HSE run on V3Mg2Ca3O12 (I4_1/acd, no. 142) finished: calculated minimum vertical gap between the valence and conduction bands = 2.07 eV
r2SCAN+rVV10 run on Cs4MnAs2S8 (P-1) finished: energy above the ground-state hull = 5 meV atom⁻¹, crystal binding energy relative to isolated atoms = 3.45 eV per atom, ρ_calc = 3.57 g/cm3